As measured, K2SiF6 (Fm-3m) has a formation enthalpy of -2956 kJ/mol (298 K). We ran SevenNet-l3i5 (machine-learned potential) on cubic potassium silicofluoride in #225 and found that its formation energy from the elements is -3.19 eV per atom.

We ran rev-vdW-DF2 on MnSe3Ti in #160 (remark: not the ground state) and found that its formation energy from the elements is -0.73 eV per atom.

When Al5PSb3As in Cm is calculated with DFT-PBEsol, the formation energy from the elements is -0.23 eV per atom.

When a free-standing 2D crystal of S8Ta3W is calculated with DFT-PBE, the formation energy from the elements is -1.00 eV per atom.

When Ge2Sb4SeTe7 in #8 is calculated with rVV10, the formation energy from the elements is -0.13 eV per atom.

We ran DFT-PBEsol on Hf3MoN6Ti2 in #189 (remark: doubtful: it includes the strain energy of another functional's geometry) and found that its formation energy from the elements is -1.56 eV per atom.

We ran rev-vdW-DF2 on a free-standing 2D crystal of chromium sulfur bromide in #59 (1L) and found that its formation energy from the elements is -0.86 eV per atom.

When AlIn5Ga2N6As2 in Imm2 is calculated with r2SCAN+rVV10 (remark: doubtful: it includes the strain energy of another functional's geometry), the formation energy from the elements is -0.23 eV per atom.

We ran DFT-PBEsol on Al5Cu2Nb2Rh5 in #99 and found that its formation energy from the elements is -0.70 eV per atom.

When MnGeCl6 in R3 is calculated with DFT-PBEsol (remark: doubtful: it includes the strain energy of another functional's geometry), the formation energy from the elements is -0.93 eV per atom.

When MoO6W in #4 is calculated with DFT-PBEsol, the formation energy from the elements is -2.10 eV per atom.

When a free-standing 2D crystal of Cl6GeHg is calculated with DFT-r2SCAN (remark: doubtful: it includes the strain energy of another functional's geometry), the formation energy from the elements is -0.81 eV per atom.

In experiments on Bi2Te3 (R-3m), the formation enthalpy is -77.4 kJ/mol (298 K). We ran PET-MAD-S 1.6+D3(BJ) (machine-learned potential) on bismuth(III) telluride in #166 and found that its formation energy from the elements is -0.29 eV per atom.

We ran MACE-MPA-0 (machine-learned potential) on C5Hf2NbTi2 in #44 and found that its formation energy from the elements is -0.85 eV per atom.

We ran WC on C6Mo3NbTaZr in #6 (remark: doubtful: it includes the strain energy of another functional's geometry) and found that its formation energy from the elements is -0.34 eV per atom.

When AlGaIn2O6 in #146 is calculated with MACE-MPA-0 (machine-learned potential), the formation energy from the elements is -2.11 eV per atom.

We ran rev-vdW-DF2 on a free-standing 2D crystal of HfPtS2Te2 in #6 (1L) and found that its formation energy from the elements is -0.68 eV per atom.

When boron monoarsenide in #194 is calculated with DFT (LDA), the formation energy from the elements is 0.45 eV per atom.

When GeNi3PdSi in #11 is calculated with DFT (LDA), the formation energy from the elements is -0.47 eV per atom.

In the lab, Pb3O4 (P42/mbc) shows a formation enthalpy of -734.7 kJ/mol, or -1.088 eV/atom (tetragonal, 298 K). When lead tetroxide in #135 is calculated with MACE-MPA-0 (machine-learned potential), the formation energy from the elements is -1.20 eV per atom.

We ran MACE-MPA-0 (machine-learned potential) on O8Si2SnTi in #156 and found that its formation energy from the elements is -2.60 eV per atom.

When AlGaS3 in #161 is calculated with DFT (LDA), the formation energy from the elements is -0.95 eV per atom.

When Cu5Mg3 in #21 is calculated with PET-OMAD-S (machine-learned potential), the formation energy from the elements is -0.01 eV per atom.

We ran MACE-MPA-0 (machine-learned potential) on CdGeO7SiSn in #1 and found that its formation energy from the elements is -2.03 eV per atom.

When zircon thorium orthogermanate is calculated with MACE-MPA-0 (machine-learned potential), the formation energy from the elements is -2.96 eV per atom.

We ran DFT (LDA) on HfVS4 in P2/m (remark: doubtful: it includes the strain energy of another functional's geometry) and found that its formation energy from the elements is -1.28 eV per atom.

We ran DFT-PBE on YCuCoP2 in I-4m2 and found that its formation energy from the elements is -0.82 eV per atom.

When Ta2NbVO10 in Pm is calculated with DFT-r2SCAN, the formation energy from the elements is -2.81 eV per atom.

We ran PBE+D3(BJ) on GaSeTeTl in #164 and found that its formation energy from the elements is -0.19 eV per atom.

When GeHfN4O2Si2 in #1 is calculated with DFT-PBE, the formation energy from the elements is -1.41 eV per atom.

When AlGa2InO6 in #8 is calculated with DFT-PBE, the formation energy from the elements is -2.07 eV per atom.

We ran PET-OMAD-S (machine-learned potential) on S2Se2SnZr in #10 (remark: doubtful: it includes the strain energy of another functional's geometry) and found that its formation energy from the elements is -0.88 eV per atom.